Computed values

With PBEsol, we obtain for the (010) surface of Ta4Pd (Fmmm) (6.7 Å film) a surface energy of 2.52 J/m².